{"formula": "ordered In₀.₃₇₅Ga₀.₆₂₅P", "sg": "No. 25", "case": "neutral indium vacancy defect (site 2 of 2), 32-atom cell, chemical potentials of the pure elements", "xc": "HSE06", "remark": "doubtful: it includes the strain energy of another functional's geometry", "defect formation energy [eV]": 4.66}
{"formula": "Zr₆AuSn₂", "sg": "No. 157", "case": "neutral tin-on-zirconium antisite (4-fold site), 27-atom cell, chemical potentials of the pure elements", "xc": "r2SCAN+SOC", "remark": "doubtful: it includes the strain energy of another functional's geometry", "defect formation energy [eV]": 0.29}
{"formula": "IrAg2CuAl4", "sg": "P3m1", "xc": "LDA", "remark": "doubtful: it includes the strain energy of another functional's geometry", "formation energy from the elements [eV atom⁻¹]": -0.31}
{"formula": "ZrSn2S4Se2", "sg": "C2/m", "case": "sheet, 2 layers", "xc": "r2SCAN+D3(BJ)", "CBM effective mass [m_e]": 0.80}
{"formula": "MgSc₃Au₂(110) slab", "sg": "No. 123", "case": "9.7 Å thick", "xc": "r2SCAN", "calculated bandgap [eV]": 0.00}
{"formula": "WNi₂", "sg": "No. 71", "case": "neutral tungsten vacancy defect, 27-atom supercell, Ni-rich conditions", "xc": "r2SCAN", "defect formation energy [eV]": 2.25}
{"formula": "caesium silver bismuth bromide", "sg": "No. 225", "xc": "PET-MAD-S 1.6 (machine-learned potential)", "formation energy from the elements [eV atom⁻¹]": -1.42}
{"formula": "HfTa₂Nb₃N₆", "sg": "No. 187", "case": "titanium incorporated on the tantalum sublattice, sublattice concentration 1/8", "xc": "PBEsol", "energy of substitution [eV]": -1.16}
{"formula": "ErAu₄", "sg": "No. 87", "xc": "PET-OMat-S (machine-learned potential)", "V/N [Å³ per atom]": 19.2}
{"formula": "CeU₃B₃C₅", "sg": "No. 25", "xc": "SevenNet-0 (machine-learned potential)", "Debye temperature from elastic constants [K]": 379.6}
{"formula": "Ti₉Fe₂Au₁₆", "sg": "No. 12", "case": "dopants far apart", "xc": "OFR2", "remark": "doubtful: it includes the strain energy of another functional's geometry", "pair association energy (negative favors association) [eV]": 0.268}
{"formula": "Ba₂SrS₃", "sg": "No. 71", "xc": "HSE06", "cell parameter a [Å]": 4.436, "b-axis lattice constant [Å]": 6.303, "c [Å]": 13.35, "density [g/cc]": 4.079, "average nearest-neighbor distance [Å]": 3.103, "separation of the closest pair of atoms [Å]": 3.063}